Calculated properties

With LAK on r2SCAN geometries, we obtain for a Ga atom (neighbours O at 1.89, 1.91, 1.93 and 2.09 Å; H at 1.62 Å; nearest metal Ga at 3.08 Å; 1.62 Å from the defect) at interstitial H (charge -1; as H on metal; nearest metals Ga at 1.6 Å, Ga at 2.3 Å, Ga at 2.8 Å, Ga at 2.9 Å and Zn at 3.0 Å) in non-crystalline Ga-Zn oxide of metal composition Ga:Zn = 5:1 (remark: such values missed their lab check; a learned potential made the glass; usually not the lowest form at this charge; the sign means little, as η is near 1) a NQCC C_Q for Ga-71 of 12.3 MHz and an electric-field-gradient (EFG) asymmetry η of 0.92. Calculations on a Ga atom (bonded to 4 O; 2.95 Å from the defect) at an O vacancy (charge +2; the missing O was bonded to 2 In, 1 Ga and 1 Zn; nearest metals In at 2.3 Å, Zn at 2.3 Å, In at 2.9 Å, Ga at 2.9 Å and Ga at 3.4 Å) in amorphous phase of In-Ga-Zn-O with 2:3:1 cation stoichiometry with LAK on r2SCAN geometries (remark: such values missed their lab check; a learned potential made the glass) yield a NQCC C_Q for Ga-71 of -23.1 MHz.